crystal  space group  functional  elastic Debye temperature [K]
LuScSe<sub>2</sub>  P4/mmm, no. 123  GGA-PBEsol  271.6
ordered Si<sub>0.5</sub>Ge<sub>0.125</sub>Sn<sub>0.375</sub>  P2, no. 3  GFN1-xTB (tight binding)  255.3
CsBeAs  P-6m2, no. 187  GGA-PBEsol  273.1
Al<sub>3</sub>P<sub>2</sub>As  C2/m, no. 12  PET-OMAD-S (machine-learned potential)  423.2
La2PdCu  P4/mmm  GGA-PBEsol  158.4
YLaIrZn  F-43m, no. 216  GGA-PBEsol  206.4
ZrTiSi<sub>2</sub>O<sub>8</sub>  Immm, no. 71  GGA-PBEsol  842.8
Zr<sub>2</sub>Zn<sub>2</sub>Sn  Cmmm, no. 65  HSE  364.7
RbNaZn<sub>2</sub>Sb<sub>2</sub>  P-3m1, no. 164  GGA-PBEsol  220.6
SrZrAs2O8  C2/m  HSE  393.3
ZnSnBi2  R3m  LDA  153.7
Sc2SbSe  P4/mmm  LDA  351.7